r²SCAN run on amorphous InGaZnO4 quenched at 3 K/ps, Zn atom (with a share of the trapped electrons; neighbours O at 1.96, 2.21 and 2.31 Å; nearest metal Zn at 2.53 Å; 1.57 Å from the defect) at an O vacancy holding one H (charge -1; as H on metal; the missing O was bonded to 2 Ga and 2 Zn; nearest metals Zn at 1.3 Å, Zn at 1.6 Å, Ga at 2.3 Å, In at 2.8 Å and Ga at 3.2 Å) (remark: not checked against measurements; a learned potential made the glass; it may ionize in a larger cell; metals trap two of the electrons, and in HSE06 such forms are almost never as stable as charge +1; without the cell's charged background, about 0.2 eV higher per unit of positive charge; with the core hole its sign may differ) finished: initial-state chemical shift of the Zn 1s binding energy from its mean in the defect-free film = 0.47 eV, initial-state Zn 1s core-level binding energy shift relative to the same atom in the defect-free structure = 0.23 eV
DD-PBE0 on HSE06 geometries run on alpha-quartz SiO2 (space group #154), nitrogen substitutional on oxygen, charge 0, spin 1/2, about C1 symmetry, nucleus: O with 2 Si at 1.61 to 1.62 Å, 2.67 Å from the atom with the most spin finished: ¹⁷O isotropic hyperfine coupling constant = -2.75 MHz, A_dip(¹⁷O) (A∥ = A_iso + 2A_dip) = -3.16 MHz, electric quadrupole interaction constant eQV_zz/h of O-17 = -5.29 MHz, integrated spin magnetization in the atom's Voronoi volume = 0.015 electrons
harmonic transition-state theory on rev-vdW-DF2 run on the reaction N2H4* → 2 NH2* on Ir(111) precovered with 1.9 (MeCp) per nm², 1.61 nm² cell (remark: this method missed its lab check on clean surfaces' barriers; any barrier to entering the layer is left out) finished: common logarithm of the reaction probability per surface collision from the gas phase at 300 °C, layer blocking not included = 0.0
RPBE run on Σ11 (332) [1-10] symmetric tilt boundary of face-centered cubic silver (remark: not checked against measurements) finished: work of separation = 0.87 J m⁻²
B2GP-PLYP-D3(BJ)//ωB97X-D3(BJ) run on gas-phase dissociative ionization e⁻ + GaH(NMe3) → Ga(NMe3)⁺ + H + 2 e⁻ (remark: not checked against measurements) finished: thermochemical onset at 0 K = 7.45 eV
r²SCAN + defect scattering theory run on Pt-Al compound Pt2Al3 (space group #164), platinum on the aluminum site, 2d Wyckoff site of Al (remark: not checked against measurements; spin-orbit coupling would change it) finished: Δρ_0,avg/c in the dilute limit = 24.1 μΩ cm per at.%, specific residual resistivity along the a axis (dilute limit) = 14.6 μΩ cm per at.%, specific residual resistivity along the c axis (dilute limit) = 42.9 μΩ cm per at.%
ωB97M-V//ωB97X-D3(BJ) run on gaseous MnO2F⁻, quartet, anion of: fluorodioxomanganese (remark: a ground state's spin is unsure) finished: E_elec(S = 1/2) − E_elec(S = 3/2) = 0.31 eV
B2GP-PLYP-D3(BJ)//ωB97X-D3(BJ) run on gaseous Mo(EtCp)(CO), name: carbonyl(ethylcyclopentadienyl)molybdenum (remark: spin-contaminated) finished: electronic energy of the sextet relative to the doublet = 0.42 eV, quartet–doublet electronic energy gap (E_Q − E_D) = 0.48 eV
PBE0-D3(BJ)//ωB97X-D3(BJ) run on reaction CFClI(g) → CFI(g) + Cl(g) (remark: not checked against measurements) finished: bond strength (BDE, 0 K) = 2.96 eV
CCSD(T)//ωB97X-D3(BJ) run on gas-phase dissociative ionization e⁻ + GaH2(NHMe) → GaH(NHMe)⁺ + H + 2 e⁻ (remark: not checked against measurements) finished: thermochemical onset at 0 K = 10.18 eV
r²SCAN + Boltzmann transport with a constant mean free path run on full-Heusler Ni2HfSn, after r2SCAN structural relaxation (remark: not checked against measurements) finished: Δρ_⊥/ρ_0 (orbital, averaged over three axes, Bλ = 100 T·nm) = 0.62 %, Δρ_⊥/ρ_0 (orbital, averaged over three axes, Bλ = 1000 T·nm) = 38 %, longitudinal orbital magnetoresistance Δρ/ρ at Bℓ = 100 T nm, averaged over three axes = 0.15 %, longitudinal orbital magnetoresistance Δρ/ρ at Bℓ = 1000 T nm, averaged over three axes = 2.8 %
HSE06 ΔSCF run on amorphous HfO2 on an amorphous In2O3 substrate, Hf atom (bonded to 5 O at 1.95 to 2.18 Å; 3.2 Å into the amorphous HfO2 from the interface) in a stack (remark: atoms' shifts narrowly missed their lab check; one small model of the interface; the frozen core made Hf's shifts 21% too large in test molecules) finished: Hf 4f XPS peak shift towards higher binding energy from the average position inside the amorphous HfO2 = 0.27 eV
r²SCAN+rVV10 run on wurtzite-structure AlN with 50% of its cation sites occupied by Sc, (0001) film, ε_xx = ε_yy = -3%, single SQS cell (Al24Sc24N48) finished: V per cation = 23.81 Å3, c/a lattice parameter ratio = 1.554, mean wurtzite internal parameter u = 0.3929, mean in-plane stress (tensile positive) = -5.5 GPa
r²SCAN+rVV10 run on H/InP(110) with 16.3 H atoms nm⁻² adsorbed on the originally clean surface, reaction 1/2 H2(g) → H(surface), simulation cell with a 1.47 nm² cross-section parallel to the surface (remark: this method missed its lab check on metals; a rebuilt layer, which a real surface needn't reach) finished: coverage-averaged reaction energy, 0 → this coverage = 0.00 eV, mean ΔE_rxn from 12.2 nm⁻² up to this coverage = 0.15 eV
RPBE//r²SCAN+rVV10 run on Si0.5Ge0.5(100) (2×1) reconstruction with one H on each atom of the dimers, etch step (*Ge)2(*GeH)SiH + F2(g) → (*Ge)2SiHF + *GeHF (F2 breaking the Si-Ge dimer bond), Si site with initial d(Si–H) = 1.49 Å and d(Si–Ge) = 2.38, 2.39, 2.44 Å, 1.22 nm² supercell (remark: not checked against measurements; one random arrangement of the alloy) finished: energy of the product relative to the separated reactants = -6.18 eV, energy of reaction at the most stable site found, referenced to the separated reactants = -6.31 eV
transition-state theory on r²SCAN+rVV10 (no better than guessing on published processes) run on TiN(111), with a full layer of F in the places of the next N versus amorphous Si3N4 with 4.3 NH2 and 4.3 NH per nm², initial uptake of MoF6 with no inhibitor, precursor at 10 Pa (remark: this method missed its lab check on sticking probabilities; first steps on ideal surfaces, not a film's selectivity; one patch of a glass that a learned potential made; the slab has a lower form; this approach missed its lab check on selectivity) finished: log10 of the uptake rate on F-covered TiN over that on Si3N4 (250 °C) = 0.2